Crystal	Symmetry	Case	measured	Theory	Remark	Result
Sr2Sb2Te	I4/mmm, tetragonal	(101)-oriented surface, 8.3 Å film	-	HISS	-	calculated electronic band gap 0.75 eV
Cd3Mg3S2Se4	P3m1, trigonal	-	-	DFT-LDA	-	calculated largest Eg near the Fermi energy 0.926 eV; calculated energy gap between occupied and unoccupied states 0.926 eV
PtTl2Cl5Br	I4mm, tetragonal	(100)-oriented surface, 10.4 Å film	-	DFT (PBEsol)	-	ionization energy 6.72 eV
Al7P2As5	Cm, monoclinic	neutral vacant As site (Va_As) (site 4 of 5), 42-atom cell, from the pure elements	-	r2SCAN+D3(BJ)	doubtful: it includes the strain energy of another functional's geometry	defect formation enthalpy ΔHf 4.63 eV
PbSiGe3O9	P-6c2	-	-	r2SCAN meta-GGA	doubtful	hole effective mass (harmonic mean over directions) 3.393 mₑ
CaWO4	I41/a	(101) surface, 9.5 Å film	-	r2SCAN meta-GGA	-	E_surf 0.70 J/m²
Al2RhRu	Fm-3m, cubic	neutral vacant Ru site (Va_Ru), 32-atom cell, from the pure elements	-	DFT (PBEsol)	doubtful	defect formation enthalpy ΔHf 1.49 eV
Al4Co3Rh	P4/mmm, tetragonal	Ru substituting for Rh (Ru_Rh), 1 in 4	-	SevenNet-0 (machine-learned potential)	-	substitution energy E_sub 0.67 eV
Cu2HgSiSeSTe2	Cm	-	-	HSE06 hybrid DFT	-	ρ 6.045 g/cm^3; ⟨dNN⟩ 2.364 angstrom; lattice parameter along the a axis 8.462 angstrom; b 8.428 angstrom; cell length c 6.980 angstrom; conventional unit-cell parameter β 127.2 degrees
α-SrSiO3	-	-	formation enthalpy -371.2 kcal/mol (single crystal, 298 K)	r2SCAN+rVV10	-	formation enthalpy -3.31 eV per atom
BeCu2Cl4	I-42m	neutral Cu interstitial, 35-atom cell	-	CAM-B3LYP	-	calculated energy gap between occupied and unoccupied states 3.880 eV; net magnetic moment of the simulation cell (spin only) 1 Bohr magnetons; largest single-site spin moment (m_max) 0.140 Bohr magnetons
GeSi2	Fmmm, orthorhombic	neutral vacant Ge site (Va_Ge) (next to 4 Si), 60-atom cell, Si-rich	-	r2SCAN meta-GGA	doubtful: this method may have relaxed the cell to another structure than the given one	defect formation enthalpy ΔHf 3.76 eV
MgRhZn	Pm	-	-	HSE12+SOC	-	calculated electronic band gap 0.00 eV
Ag4Cu4Ti2SeS7	Cm	far pair	-	r2SCAN meta-GGA	-	pair interaction energy (negative = attractive) -0.004 eV
Nb5ZrN6	P-6m2, hexagonal	neutral vacant N site (Va_N) (site 3 of 3), 48-atom cell, from the pure elements	-	HSE06 hybrid DFT	doubtful: it includes the strain energy of another functional's geometry	defect formation enthalpy ΔHf 3.29 eV
Ag8Pt	I4/mmm, tetragonal	(001)-oriented surface, 8.0 Å film	-	HISS	doubtful	average DOS within approximately ±0.2 eV of the Fermi level 0.247 states/eV per atom
GaInPt4Y2	P-3m1, trigonal	-	-	SevenNet-l3i5 (machine-learned potential)	-	Voigt–Reuss–Hill shear modulus 29.74 GPa; modulus of elasticity (Hill average) 82.49 GPa; second-order elastic constant C11 165.4 GPa; second-order elastic constant C12 122.2 GPa; second-order elastic constant C13 94.07 GPa; second-order elastic constant C33 149.1 GPa
Hf4ZnInC2	P-6m2	Ge substituting for In, 1 in 4	-	r2SCAN+SOC	-	average DOS within approximately ±0.4 eV of the Fermi level 0.419 states/eV per atom
AuPd8Fe2	C2/m, monoclinic	-	-	r2SCAN meta-GGA	-	net magnetic moment μ 0.83 μB/atom
SnMn3Ge2	P6/mmm, hexagonal	Cd substituting for Sn (Cd_Sn), 1 in 6	-	r2SCAN meta-GGA	-	average DOS within approximately ±0.4 eV of the Fermi level 0.511 states/eV per atom; spin polarization near the Fermi level -27.53 %; net magnetic moment of the simulation cell (spin only) 41.45 Bohr magnetons; largest single-site spin moment (m_max) 2.700 Bohr magnetons
BiLa3S2	P-3m1, trigonal	(11-20)-oriented surface, 8.6 Å film	-	vdW-DF-C09	doubtful: it includes the strain energy of another functional's geometry	E_surf 1.18 J/m²
In7PAs4Sb2	R3m, rhombohedral	neutral vacant In site (Va_In) (site 3 of 7), 42-atom cell	-	r2SCAN meta-GGA	doubtful	net magnetic moment of the simulation cell (spin only) 0.000 Bohr magnetons; largest single-site spin moment (m_max) 0.000 Bohr magnetons
CuCo5	P-6m2, hexagonal	-	-	DFT (PBEsol)	-	average DOS within approximately ±0.2 eV of the Fermi level 0.832 states/eV per atom; spin polarization near the Fermi level -59.25 %; Voigt–Reuss–Hill shear modulus 99.61 GPa; modulus of elasticity (Hill average) 260.8 GPa; second-order elastic constant C11 380.4 GPa; second-order elastic constant C12 195.2 GPa
La2NiZnO6	R-3	(11-20) surface, 5.5 Å film	-	CHGNet 0.3.0 (machine-learned potential)	-	E_surf 0.62 J/m²
Hg4Cd2Se3S3	P1, triclinic	-	-	MACE-MPA-0+D3(BJ) (machine-learned potential)	-	Voigt–Reuss–Hill shear modulus 11.42 GPa; modulus of elasticity (Hill average) 31.82 GPa; maximum zone-centre vibrational frequency of the computational cell 257.2 cm⁻¹; energy relative to the composition-weighted average of CdHg2Se3 and CdHg2S3 in their Cc forms 4.654 meV/atom; ν_VRH 0.394; polycrystalline P-wave velocity 3.086 km s⁻¹
ZnIr2Sc3	P4/mmm, tetragonal	(110)-oriented surface, 6.7 Å film	-	HSE06 hybrid DFT	doubtful: it includes the strain energy of another functional's geometry	E_surf 1.74 J/m²
AlGa2Ta	I4/mmm, tetragonal	(100)-oriented surface, 15.2 Å film	-	HSE06 hybrid DFT	-	average DOS within approximately ±0.2 eV of the Fermi level 0.257 states/eV per atom
Ba2HfOS3	Immm	(010) surface, 5.0 Å film	-	r2SCAN meta-GGA	-	E_vac − E_CBM 1.83 eV
InSc6YN8	R3m, rhombohedral	neutral vacant Sc site (Va_Sc) (site 4 of 6), 48-atom cell, from the pure elements	-	BEEF-vdW	doubtful: it includes the strain energy of another functional's geometry	defect formation enthalpy ΔHf 9.14 eV
Ni2Co3Fe	P3m1, trigonal	(11-20)-oriented surface, 7.4 Å film	-	HSE06 hybrid DFT	-	net magnetic moment μ 1.78 μB/atom
CoIr2Ge4	C2/m, monoclinic	-	-	DFT (PBEsol)	without LO-TO splitting	maximum zone-center phonon frequency (no LO-TO splitting) 295 cm⁻¹
Ir2BaAs2	I4/mmm, tetragonal	(100)-oriented surface, 8.1 Å film	-	r2SCAN meta-GGA	-	⟨dNN⟩ 2.617 angstrom; slab thickness d between the centres of the outermost atoms 6.736 angstrom; smallest interatomic separation 2.367 angstrom